Simulation summary

Compound & System & Method & Remark & Wavenumber of the lowest of three localised helium modes in a rigid host [cm-1] & Partial-Hessian vibrational frequency (only the He atom displaced, middle of three modes) [cm-1] & Highest of the three local vibrational mode (LVM) frequencies of He in the frozen host [cm-1] \\
\hline
an extra He atom in amorphous W2N & in one cell, at the most stable site, with nearby atoms N 2.17, N 2.31, N 2.31, N 2.42, W 2.69, W 2.87, W 2.93, W 2.96, W 3.02, W 3.05, W 3.06, W 3.11 Å away & r2SCAN & a learned potential made the glass & 302 & 403 & 609 \\